Calculated properties

r²SCAN ΔSCF on r²SCAN+rVV10 geometries predicts that an F atom (bonded to 2 Zn of the surface) of reacted ClF3 (split into ClF2 (on O and Zn) and F (on Zn)) on clean wz-ZnO(10-10) surface (surface coverage 0.75 nm⁻²) (remark: its lab check passed, but had no case like this; other products may be lower) has a F 1s binding energy (referenced to the vacuum level of the adsorbate-free surface, calibrated to one measured line) of 688.86 eV.
DLPNO-CCSD(T)/CBS//B3LYP-D4 plus ωB97M-V/SMD solvation predicts that the Si-N cleavage reaction in the SiN_x wet etch by aqueous H3PO4 (model cluster Si(NH2)2(OH)-NHSiH3) (microsolvated by 3 extra waters, 1 mol/L etchant, associative route) (remark: this method missed its lab check; the change with temperature is unreliable; probably overstates the barrier, as another protonated group would leave first; ωB97M-V's Si-N barriers are far below those from measured etch rates) has a log10 of the reaction rate per bond in 1/s from the Eyring equation at 80 °C with 1 M etchant of 2.9 and a log10 of the reaction rate per bond in 1/s from the Eyring equation at 160 °C with 1 M etchant of 4.6.